DFT results

Q: What does r²SCAN give for a Zn atom (bonded to 4 O; 3.52 Å from the defect) at an O vacancy (charge 0; the missing O was bonded to 4 Zn; nearest metals Zn at 1.5 Å, Zn at 1.7 Å, Zn at 2.0 Å, Zn at 2.1 Å and Zn at 2.8 Å) in amorphous Ga-Zn-O with Ga:Zn = 1:5 (remark: such values missed their lab check; a learned potential made the glass)?
A: The C_Q(⁶⁷Zn) is -17.5 MHz and the EFG tensor asymmetry is 0.57.